| Formula | Symmetry | Case | Functional | Formation energy of the interstitial with the Fermi level at midgap, referenced to the pure element [eV] |
|---|---|---|---|---|
| moganite (SiO2) | - | point defect Se_i | the study of a defect (r2SCAN, against HSE06's band edges) | 4.49 |
| In4As3P | Pmm2 | interstitial Mn | the study of a defect (r2SCAN+rVV10, against HSE06's band edges) | 0.23 |
| beta-MgMoO4 | C2/m | interstitial Be | the study of a defect (r2SCAN, against HSE06's band edges) | -2.49 |
| InAsSe3 | Cmc21 | interstitial Mn | the study of a defect (r2SCAN+rVV10, against HSE06's band edges) | -0.73 |
| B4 ZnO | - | point defect Mg_i | the study of a defect (r2SCAN, against HSE06's band edges) | -1.94 |
| HgCdSeS | R3m | interstitial Co | the study of a defect (r2SCAN, against HSE06's band edges) | 0.10 |
| monoclinic WO3 | P2_1/c, No. 14 | point defect Co_i | the study of a defect (r2SCAN, against HSE06's band edges) | -2.01 |
| orthorhombic BaMg2O3 | Immm, No. 71 | point defect Be_i | the study of a defect (r2SCAN, against HSE06's band edges, with one trapped carrier's self-interaction removed) | 0.29 |
| orthorhombic Ca3MgO4 | Cmmm, No. 65 | point defect Se_i | the study of a defect (r2SCAN, against HSE06's band edges) | 3.64 |